crystal	system	theory	remark	Bader atomic charge of the W atom taking part in the reaction, at the transition state [e]	Bader atomic charge of the Mo atom taking part in the reaction, at the transition state [e]	Bader atomic charge of the O atom taking part in the reaction, at the transition state [e]
clean W(110)	reaction MoO2(acac)2 → MoO(acac)2* + O* (MoO2(acac)2 = bis(acetylacetonato)dioxomolybdenum) at a full inhibitor layer of (dimethylamino)trimethylsilane (bound by SiMe3(NMe2) → SiC5H14N* + ½ H2; 2.0 per nm²), 1.48 nm² cell	r2SCAN+rVV10	the inhibitors move aside, over an unknown barrier	0.30	1.46	-1.18